{"formula": "RbGa3S5", "sg": "I212121, No. 24", "xc": "PBE0", "E_g (PBE0) [eV]": 3.84}
{"formula": "Na2Mn5Ge2O10", "sg": "C2, No. 5", "xc": "PBE0", "E_g (PBE0) [eV]": 2.62}
{"formula": "CoB2O4", "sg": "I-4", "xc": "PBE0", "E_g (PBE0) [eV]": 5.80}
{"formula": "CaCoF4", "sg": "P2/c, No. 13", "xc": "PBE0", "E_g (PBE0) [eV]": 6.36}
{"formula": "SrCaSi2N4", "sg": "Pc, No. 7", "xc": "PBE0", "E_g (PBE0) [eV]": 5.16}
{"formula": "Ca2H(BH4)3", "sg": "C2, No. 5", "xc": "PBE0", "E_g (PBE0) [eV]": 6.07}
{"formula": "CsRbAu2", "sg": "C2/c, No. 15", "xc": "PBE0", "E_g (PBE0) [eV]": 2.24}
{"formula": "LiEuAlF6", "sg": "P21/c, No. 14", "xc": "PBE0", "E_g (PBE0) [eV]": 4.28}